## gas-phase dissociative ionization e⁻ + W(NtBu)2(NMe2) → W(NtBu)2 + NMe2⁺ (rearranged) + 2 e⁻
r2SCAN-D4//ωB97X-D3(BJ) results
remark: not checked against measurements
0 K thermochemical threshold energy: 9.86 eV

## gas-phase dissociative ionization e⁻ + CrO2(OEt)2 → CrO2(OEt) + OEt⁺ (rearranged) + 2 e⁻
r2SCAN-D4//ωB97X-D3(BJ) results
remark: not checked against measurements; the double hybrid and the other functionals disagree
0 K thermochemical threshold energy: 9.76 eV

## the gas-phase ion-pair formation e⁻ + PMe2(NEtMe) → PMe(NEtMe)⁺ + CH3⁻ + e⁻
CCSD(T)//ωB97X-D3(BJ) results
remark: not checked against measurements
0 K thermochemical threshold energy: 8.97 eV

## gas-phase ion-pair formation e⁻ + LaCl2(OEt) → LaCl2⁺ + OEt⁻ + e⁻
CCSD(T)//ωB97X-D3(BJ) results
remark: not checked against measurements
0 K thermochemical threshold energy: 9.37 eV

## the gas-phase dissociative ionization e⁻ + IrCp(NCMe) → IrCp + MeCN⁺ + 2 e⁻, NCMe: acetonitrile
PBE0-D3(BJ)//ωB97X-D3(BJ) results
remark: not checked against measurements
0 K thermochemical threshold energy: 14.93 eV

## gas-phase dissociative electron attachment e⁻ + CrCp(CO)(NO) → CrCp(CO)⁻ + NO
r2SCAN-D4//ωB97X-D3(BJ) results
remark: not checked against measurements; a structure keeps a stray imaginary mode
0 K thermochemical threshold energy: 2.09 eV

## neutral THF loss from gaseous W(CO)5(thf) upon electron attachment to give W(CO)5⁻, thf: tetrahydrofuran
ωB97M-V//ωB97X-D3(BJ) results
remark: not checked against measurements
0 K thermochemical threshold energy: -0.81 eV

## gas-phase dissociative ionization e⁻ + BBr3(NHMe2) → BBr2(NHMe2) + Br⁺ + 2 e⁻
CCSD(T)//ωB97X-D3(BJ) results
remark: not checked against measurements
0 K thermochemical threshold energy: 15.78 eV

## gas-phase dissociative ionization e⁻ + Hf(MeCp)(NMe2)3 → Hf(MeCp)(NMe2)2 + NMe2⁺ (rearranged) + 2 e⁻
r2SCAN-D4//ωB97X-D3(BJ) results
remark: not checked against measurements
0 K thermochemical threshold energy: 9.64 eV

## gas-phase dissociative ionization e⁻ + AlMe2(OCH2CF3) → AlMe2⁺ + OCH2CF3 + 2 e⁻
CCSD(T)//ωB97X-D3(BJ) results
remark: not checked against measurements
0 K thermochemical threshold energy: 11.46 eV

## the gas-phase dissociative ionization e⁻ + Al(NMe2)3 → Al(NMe2)2 + NMe2⁺ (rearranged) + 2 e⁻
PBE0-D3(BJ)//ωB97X-D3(BJ) results
remark: not checked against measurements
0 K thermochemical threshold energy: 9.63 eV

## gas-phase dissociative ionization e⁻ + GaCl2(iPr-amd) → GaCl2⁺ + iPr-amd + 2 e⁻, iPr-amd: N,N'-diisopropylacetamidinato
B2GP-PLYP-D3(BJ)//ωB97X-D3(BJ) results
remark: not checked against measurements
0 K thermochemical threshold energy: 12.63 eV

## gas-phase dissociative ionization e⁻ + InMe3(NCMe) → InMe2(NCMe) + CH3⁺ + 2 e⁻, NCMe: acetonitrile
CCSD(T)//ωB97X-D3(BJ) results
remark: not checked against measurements
0 K thermochemical threshold energy: 12.64 eV

## WCl5⁺ + OH⁻ channel in the electron-impact ion-pair dissociation of gas-phase WCl5(OH)
CCSD(T)//ωB97X-D3(BJ) results
remark: not checked against measurements; some of this molecule's thresholds have a large triples correction
0 K thermochemical threshold energy: 9.72 eV

## gas-phase ion-pair formation e⁻ + Sc(OH)(OiPr)2 → Sc(OiPr)2⁺ + OH⁻ + e⁻
B2GP-PLYP-D3(BJ)//ωB97X-D3(BJ) results
remark: not checked against measurements
0 K thermochemical threshold energy: 9.21 eV

## gas-phase dissociative ionization e⁻ + Te(NEt2)(OH) → Te(NEt2)⁺ + OH + 2 e⁻
r2SCAN-D4//ωB97X-D3(BJ) results
remark: not checked against measurements; a ground state's spin is unsure
0 K thermochemical threshold energy: 9.81 eV